Simulation summary

Within PBEsol on HSE06 geometries, the Au_{Si}-H_{i} associate in diamond cubic silicon (Fd-3m) (charge +1, spin 1/2, about C1 symmetry, nucleus: Si with 4 Si at 2.36 to 2.37 Å, 3.8 Å from the atom with the most spin) is found to have a Voronoi spin population of the atom of 0.024 electrons.
The O_{C}-H_{i} associate in 4H-silicon carbide (P63mc) (4H polytype, charge 0, spin 1/2, on the quasi-cubic site of C, about C1 symmetry, nucleus: C with 4 Si at 1.88 to 1.89 Å, 4.66 Å from the atom with the most spin) was studied in DD-PBE0 on HSE06 geometries (remark: this charge is never the stable one), where its Voronoi spin population of the atom equals 0.015 electrons.
Within r2SCAN on HSE06 geometries, the C_{N}-C_{Si} associate in beta-silicon nitride (P63/m) (charge +2, spin 1/2, on the N site with 3 Si at a mean 1.73 Å, about Cs symmetry, nucleus: Si with 3 N at 1.73 to 1.77 Å and 1 C at 1.95 Å, 1.95 Å from the atom with the most spin) is found to have a Voronoi spin population of the atom of -0.016 electrons.
A Cu_{i} center in low quartz (silica) (charge 0, spin 1/2, about C2 symmetry, nucleus: Cu with 2 O at 2.15 to 2.16 Å and 1 Si at 2.33 Å, part of the defect and with the most spin) was studied in DD-PBE0 on HSE06 geometries (remark: this charge is never the stable one), where its Voronoi spin population of the atom equals 0.351 electrons.
Al on Hf's site next to a vacancy of O in monoclinic HfO2 (P21/c) (charge 0, spin 1/2, on the O site with 3 Hf at a mean 2.08 Å, about C1 symmetry, nucleus: Hf with 7 O at 2.05 to 2.25 Å, 3.38 Å from the atom with the most spin) was studied in PBEsol on HSE06 geometries, where its Voronoi spin population of the atom equals 0.008 electrons.